Computed values

## Na4Ni3ZnF12 (Im-3m)
PBE+U results
magnetic moment per atom: 0.10 μB per atom

## InTaC2 (P63mc)
PET-OMat-S+D3(BJ) (machine-learned potential) results
bulk modulus K: 150 GPa